According to optB88-vdW, orthorhombic La3Sn2N3O4 in Immm (remark: doubtful: it includes the strain energy of another functional's geometry) has a formation enthalpy of -1.92 eV/atom.
According to SCAN, thiospinel CuIr2S4 in Fd-3m (remark: doubtful: it includes the strain energy of another functional's geometry) has a formation enthalpy of -0.47 eV/atom.
At the HSE06 hybrid DFT level, Pb2SnTiO6 in Imm2 shows a theoretical E_gap of 3.85 eV.
At the PET-MAD-S 1.6 (machine-learned potential) level, cubic Zr4CN3 in Pm-3m shows an average volume per atom of 12.4 Å³ per atom.